{"formula": "WZ gallium arsenide", "case": "at 2 gigapascals", "xc": "r²SCAN", "calculated band-gap energy [eV]": 1.2, "lab value": "GaAs (sphalerite, F-43m) at ambient pressure: band gap = 1.42 eV (298 K)"}
{"formula": "rhombohedral Co3PtGeSi3", "sg": "R3, No. 146", "case": "under biaxial strain of -1.2% in the (0001) plane", "xc": "GGA-PBE", "calculated band-gap energy [eV]": 0.0}
{"formula": "monoclinic TiSiN2O", "sg": "P2_1, No. 4", "xc": "HSE", "calculated band-gap energy [eV]": 3.8}
{"formula": "HVO2", "sg": "Cmcm", "xc": "GGA-PBEsol", "calculated band-gap energy [eV]": 0.0}
{"formula": "cubic OsSi (osmium monosilicide)", "sg": "P2_13, No. 198", "case": "in the FeSi lattice", "xc": "HSE", "remark": "doubtful: the step to a band edge, which was taken from another method's bands, may not hold here", "calculated band-gap energy [eV]": 0.7, "lab value": "unstrained OsSi (cubic, P213): band gap = 0.34 eV"}
{"formula": "monoclinic Ge3SiO8", "sg": "P2, No. 3", "case": "uniaxial strain ∥ [100]: +1.5%", "xc": "HSE06@PBE", "calculated band-gap energy [eV]": 3.9}
{"formula": "orthorhombic NiSb (nickel antimonide)", "sg": "Cmcm, No. 63", "xc": "GGA-PBEsol", "calculated band-gap energy [eV]": 0.0}
{"formula": "rhombohedral Al2PAs", "sg": "R3m, No. 160", "case": "under biaxial strain of +1% in the (0001) plane", "xc": "HSE06@PBE", "calculated band-gap energy [eV]": 2.1}
{"formula": "hexagonal AlSn", "sg": "P6_3/mmc, No. 194", "case": "in the GaSn lattice", "xc": "DFT-LDA", "calculated band-gap energy [eV]": 0.0}
{"formula": "tetragonal LiZnPSe4", "sg": "I-4, No. 82", "case": "in the LiZnPS4 lattice", "xc": "HSE", "calculated band-gap energy [eV]": 2.1}
{"formula": "CrWCuGa", "sg": "P4mm", "case": "at 12 GPa", "xc": "GGA-PBEsol", "calculated band-gap energy [eV]": 0.0}
{"formula": "Re3MoO12", "sg": "P4/mmm", "case": "on the lattice of W3MoO12", "xc": "GGA-PBE", "calculated band-gap energy [eV]": 0.0}